1. K3Ta2AsS11 (space group #9): r2SCAN r2SCAN band gap without spin-orbit coupling 2.13 eV [measured: optical gap 2.21 eV (powder, electronic absorption spectroscopy)]
2. AgHgSI (space group #19): r²SCAN+rVV10 avg. Bader charge (Ag) 0.39 e, avg. Bader charge (Hg) 0.55 e, avg. Bader charge (S) -0.51 e, avg. Bader charge (I) -0.43 e
3. K2Mn3(HPO3)4 (space group R-3m): r²SCAN+U number of 3p electrons per potassium atom in filled states 6.0, occupied K 3p band center relative to the valence band maximum -12.27 eV, number of 3d electrons per manganese atom in filled states 5.2, occupied Mn 3d band center relative to the valence band maximum -2.05 eV, number of 1s electrons per hydrogen atom in filled states 1.1, occupied H 1s band center relative to the valence band maximum -4.87 eV
4. disodium disilicate (space group #33): r²SCAN shifted to the HSE06 gap photon energy hν at the 1 per micron onset of direct absorption 6.51 eV, computed absorption threshold measured from the band-gap energy 0.14 eV, photon energy hν at the 10 per micron onset of direct absorption 8.06 eV, optical absorption coefficient for vertical transitions at a wavelength of 589 nm 0.00 per μm, ideal solar cell efficiency for a 0.5 μm thick absorber with direct absorption only 0.0 %